With HSE06@PBE, we obtain for LaAgOS (P4/nmm) a calculated smallest direct gap of 2.390 eV.

Calculations on Ba1 Sb2 (C2/m) with r²SCAN (remark: doubtful: it includes the strain energy of another functional's geometry) yield an energy relative to the P21/m structure of 87.86 meV/atom.

Calculations on wurtzite cuprous hydride (+2% (10-10) biaxial strain, out-of-plane dimension fixed) with GW (G₀W₀@PBEsol) yield a calculated band gap of 0.91 eV.

With PET-MAD-S 1.6 (machine-learned potential), we obtain for Hf3 N8 Si3 (R3) an elastic constant C44 of 77.48 GPa, a Poisson's ratio (Hill average) of 0.276, a longitudinal speed of sound in a polycrystal of 5.904 km/s, a transverse speed of sound in a polycrystal of 3.284 km/s and an elastic Debye temperature of 481.2 K.